Computed values

Q: What does HISS give for an interstitial Ir atom in β-Si3N4 (spin-polarized, total moment 0 μB at charge state +3 and 1 μB at charge state +2) (remark: such values missed their lab check)?
A: The relaxation energy in charge state +3, from the equilibrium geometry of charge state +2 is 1.26 eV, the Huang–Rhys factor in charge state +3, starting from the geometry of charge state +2 is 20, the effective phonon energy at charge +3, +3/+2 configuration coordinate is 57 meV, the relaxation energy in charge state +2, from the equilibrium geometry of charge state +3 is 1.24 eV, the Huang–Rhys factor in charge state +2, starting from the geometry of charge state +3 is 23 and the effective phonon energy at charge +2, +3/+2 configuration coordinate is 48 meV.

Task: estimate the r2SCAN+rVV10 result for a free-standing (101) film of 5 cation layers cut from tetragonal (P42/nmc) ZrO2 (indexed on a 3.6 × 3.6 × 5.2 Å cell, with 4 HF taken up on each face per 45 Å² cell) (remark: not checked against measurements).
Answer: average bond length of 4-fold coordinated surface O 2.24 angstrom, average Bader charge of 4-fold coordinated surface O -1.33 e, average bond length of surface H2O bonded to 1 metal atom 2.38 angstrom and mean Bader charge of surface μ_1-H2O 0.04 e

Q: What does HSE06 on r2SCAN geometries give for SiC [P63mc] (4H polytype, in biaxial tension in (11-20), equal strains in the plane, free along its normal) (remark: not checked against measurements)?
A: The ideal biaxial strength estimated at the r2SCAN peak strain is 48.5 GPa.

Task: estimate the DD-PBE0 result for an O vacancy in amorphous In-Ga-Zn oxide (In:Ga:Zn = 4:2:3) (168-atom sample no. 4) (remark: a learned potential made the glass; not checked against measurements).
Answer: effective long-range hopping barrier with the deepest site as energy zero, charge +2 1.32 eV

Task: estimate the ωB97X-D3(BJ) result for the transition state (TS) of HN(CH3)2(g) + cyclo[OSiH2OSiH2OSiH2](g) → CH3N(CH3)SiH2OSiH2OSiH2OH(g) (singlet path; second reactant: a molecular model of a siloxane ring of three Si; surface modeled: silica).
Answer: breaking hydrogen–nitrogen bond distance 1.10 angstrom, Mayer bond order of the breaking H–N bond 0.75, breaking silicon–oxygen bond distance 2.53 angstrom, Mayer bond order of the breaking Si–O bond 0.21, forming H–O bond length 1.44 angstrom and Mayer bond order of the incipient H···O bond 0.25

Q: What does GGA-PBEsol give for wurtzite GaN with zirconium substituted on 18.8% of cation sites and a compensating cation-vacancy concentration of 6.25% of cation sites (cell and ions relaxed to zero stress, single Ga36Zr9N48 SQS cell) (remark: the same calculation in r2SCAN+rVV10 missed its lab check)?
A: The ε∞ perpendicular to c is 6.37 and the electronic dielectric constant along [0001] is 6.60.

Q: What does r2SCAN ΔSCF on r2SCAN+rVV10 geometries give for a C atom (bonded to 3 C) of intact adsorbed benzaldehyde on hydroxylated monoclinic HfO2(-111), with 2.3 terminal OH and 2.3 bridging OH per nm² (coverage 0.76 per nm²) (remark: not checked against measurements)?
A: The core-level C 1s binding-energy shift (relative to C bonded to 3 C in gaseous benzaldehyde) is 0.05 eV, the initial-state part of the C 1s shift (relative to C bonded to 3 C in gaseous benzaldehyde) is 1.12 eV and the final-state (screening) part of the C 1s shift (relative to C bonded to 3 C in gaseous benzaldehyde) is -1.07 eV.

Task: estimate the scalar-relativistic ωB97M-V result for an isolated pair of neutral O and Tc atoms (lowest electronic state found, relative to the separate atoms) (remark: not checked against measurements).
Answer: interaction energy at a separation of 0.45 Å 938.3 eV, interaction energy at a separation of 0.5 Å 696.7 eV, interaction energy at a separation of 0.6 Å 385.7 eV, interaction energy at a separation of 0.7 Å 209.0 eV, interaction energy at a separation of 0.8 Å 113.0 eV and interaction energy at a separation of 0.9 Å 61.04 eV

Task: estimate the harmonic transition-state theory on r2SCAN+rVV10//rev-vdW-DF2 result for the reaction Ta(N(CH3)2)* → Ta(CH3NCH2)* + H* on Al-terminated Al3Ta(110) (remark: the same calculation in rev-vdW-DF2 missed its lab check on barriers; the barrier may be too low, as DFT didn't follow the whole path).
Answer: log10(kf/s⁻¹) at 200 °C 7.3, log10(kf/s⁻¹) at 300 °C 8.0, log10(kf/s⁻¹) at 400 °C 8.5 and log10 of the backward rate constant in site⁻¹ s⁻¹ at 300 °C and unit coverages 11.6

Task: estimate the r2SCAN+rVV10 result for a Cl atom (in ClMoO2; bonded to Mo) of the adsorbed product of the step O-H* + MoO2Cl2 → O-MoO2Cl* + HCl on GaAs(110) with one OH on each surface Ga atom and one H on each surface As atom (0.74 nm⁻² coverage) (remark: the surface is metastable, as it has a lower form; the product may have lower forms).
Answer: Cl–Mo bond length 2.26 angstrom and Δz above the uppermost heavy atom of the adsorbate-free surface 3.3 angstrom

Task: estimate the scalar-relativistic r2SCAN result for an isolated Br⁰–Cd⁰ atom pair (screened-to-unscreened ratio of the internuclear potential, for the lowest state found) (remark: not checked against measurements).
Answer: screening function at an interatomic distance of 1.3 Å 0.00270, screening function at an interatomic distance of 1.4 Å 0.00189, screening function at an interatomic distance of 1.5 Å 0.00130, screening function at an interatomic distance of 1.6 Å 0.000866, screening function at an interatomic distance of 1.8 Å 0.000314 and screening function at an interatomic distance of 2 Å 2.23e-05

Task: estimate the LAK on r2SCAN geometries result for a Ga atom (neighbours O at 1.80, 1.82 and 1.84 Å; nearest metal Zn at 2.77 Å; 1.89 Å from the defect) with the most spin in its sphere at an O vacancy (charge +1; the missing O was bonded to 2 Ga and 2 Zn; nearest metals Ga at 1.9 Å, Zn at 1.9 Å, Zn at 2.5 Å, Zn at 3.0 Å and Ga at 3.1 Å) in amorphous GaZnO_x (Ga/Zn = 1/1) (remark: a learned potential made the glass; this form is never the stable one in HSE06).
Answer: s-projected atomic spin population (PAW sphere) 0.049 electrons, p-orbital spin population in the atom's PAW sphere 0.061 electrons and local d spin magnetization in the PAW sphere 0.015 electrons

Q: What does HSE06 ΔSCF on r2SCAN geometries give for the O atom (of those within 4 Å) whose 1s level changes most at an O vacancy (charge +2) in amorphous InGaZnO4 (cooled at 3 K/ps) (remark: not checked against measurements; a learned potential made the glass; without the cell's charged background, about 0.2 eV higher per unit of positive charge; some sites aren't minima in HSE06; some sites include a lasting rearrangement of the glass)?
A: The O 1s core-level shift (CLS) averaged over the 3 sites with 1 In, 1 Ga and 1 Zn as bonded neighbours, referenced to the mean O binding energy in the defect-free film is -0.08 eV and the O 1s core-level shift (CLS) averaged over the 3 sites with 1 In, 1 Ga and 2 Zn as bonded neighbours, referenced to the mean O binding energy in the defect-free film is 0.45 eV.

Q: What does r2SCAN-D4/SMD//B3LYP-D4 give for the aqueous cleavage of the Si-O bond of SiF3-OAs(OH)2 (a cluster model of arsenic-doped oxide) by HF with H3O⁺ (3 extra explicit H2O, [preassociated etchant] = 1 M, associative alternative to the lowest-energy path found) (remark: this method missed its lab check)?
A: The maximum Gibbs energy rise from the reactants or any minimum to a later transition state at 25 °C is 27.9 kJ/mol.

Q: What does LAK on r2SCAN geometries give for C2/m β-Ga2O3 with 1.67% Ge substitution on the Ga sublattice (6.3×10²⁰ dopants/cm³) (periodic supercell, dopant charge state q = 0, site next to 4 O, undoped r2SCAN cell parameters, site point group m, SOC not included) (remark: not checked against measurements; another form is close in energy, and other methods may prefer it)?
A: The M_rms·V_cell for dopant scattering of electrons (q = 0.56 Å⁻¹, states 0.92 eV from Ec) is 70 eV Å³.

Task: estimate the transition-state theory on r2SCAN+rVV10 (no better than guessing on published processes) result for the initial uptake of isopropoxodimethylaluminium after the inhibitor acetylacetone (enol) (100 Pa; a layer with a one-molecule gap in each cell wherever it stays) on bare W(110) vs. a-SiO2 (4.1 OH/nm²) (p_precursor = 10 Pa) (remark: this method missed its lab check on sticking probabilities; first steps on ideal surfaces, not a film's selectivity; one patch of a glass that a learned potential made; the reference surface relaxed to a lower form; the slab has a lower form; this approach missed its lab check on selectivity; uptake on SiO2 may be too high; uptake on W(110) may be too high).
Answer: decadic logarithm of the uptake rate ratio r(W(110))/r(SiO2) at 150 °C 0.0, decadic logarithm of the uptake rate ratio r(W(110))/r(SiO2) at 250 °C 0.0 and decadic logarithm of the uptake rate ratio r(W(110))/r(SiO2) at 350 °C 0.0